| Crystal | Symmetry | System | Method | Remark | Result |
|---|---|---|---|---|---|
| germanium disulphide (GeS2) | Fdd2, no. 43 | (100) face, 11.9-Å-thick slab | PBEsol | doubtful: the cells may differ in a second way, such as a distortion that only some of them made, so their differences needn't come from the stated change | IP 6.20 eV |
| ScAg2In4 | P4/mmm, no. 123 | Cd at the In position, 1-in-16 replacement | PET-MAD-S 1.6 (machine-learned potential) | - | substitutional energy 0.06 eV |
| TaRuFeAl | F-43m, no. 216 | - | PBEsol | without LO-TO splitting | highest Γ-point phonon frequency 322 1/cm |
| YCuS2(11-20) surface | P3m1, no. 156 | 7.7-Å-thick slab | HSE06 | - | surface energy per unit area 0.66 J/m^2 |
| SrPtCuZn | R3m, no. 160 | neutral Zn antisite on the Pt site, pure-element reservoirs, 32-atom supercell | PBEsol | - | E_form 1.11 eV |
| LaPd5Ag2 | C2/m | - | HSE06 | - | electronic density of states near the Fermi level (within about 0.4 eV) 0.180 states/eV per atom |
| Ti5Ni3 | P4/mmm, no. 123 | - | PBEsol | - | K0 155 GPa |
| SrRh4Si3 | P4/mmm, no. 123 | neutral Si-site vacancy (8-fold site), supercell of 32 atoms | r2SCAN | - | electronic density of states near the Fermi level (within about 0.4 eV) 0.393 states/eV per atom |
| Ag2Cu7 | I4/mmm | (001) surface, 15.2 Å film | LDA | - | computed energy band gap 0.00 eV |
| LaIr(10-10) surface | P6_3/mmc, no. 194 | 3.8-Å-thick slab | r2SCAN | - | WF 2.15 eV |
| Au3Ag8 | - | (100) thin film, ~9 Å slab cut parallel to {510} of the cubic parent structure, with Zn occupying the outermost Ag sites | PBEsol | - | electronic density of states near the Fermi level (within about 0.2 eV) 0.291 states/eV per atom |
| Ti4Mo2Si5 | C2/c, no. 15 | - | r2SCAN+SOC | - | electronic density of states near the Fermi level (within about 0.4 eV) 0.453 states/eV per atom |
| TlCr5Se8 | C2/m, no. 12 | neutral Se-site vacancy (site 4 of 4), supercell of 28 atoms | LDA | - | cell spin magnetic moment 32 μB; largest single-site spin moment (m_max) 3.835 μB |
| Y2ZrP3 | I4/mmm | (100) surface, 5.8 Å film | HSE06 | doubtful: it includes the strain energy of another functional's geometry | surface energy per unit area 1.64 J/m^2 |
| PdZn3 | I4/mmm, no. 139 | - | PET-MAD-S 1.6 (machine-learned potential) | - | mean atomic volume 13.9 Å^3/atom |
| padmaite (PdBiSe) | - | - | HSE06 | - | electronic density of states near the Fermi level (within about 0.4 eV) 0.335 states/eV per atom |